Simulation summary

(101) face of α-cristobalite SiO2 carrying 4.9 NH2 per nm², etch step (*O)SiF3 + HF(g) → *OH + SiF4(g) (HF breaking the last Si-O back bond; once the site has reacted with 2 HF), 1.63 nm² cell
functional: HSE06-D3(BJ)//r2SCAN+rVV10 with a CCSD(T) cluster correction
remark: r2SCAN+rVV10 missed its lab check on barriers; the surface is metastable, as it has a lower form
Ea (from the adsorbed state): 1.42 eV
barrier height relative to the separated reactants: 0.71 eV
E(TS) − E(adsorbed products): 0.92 eV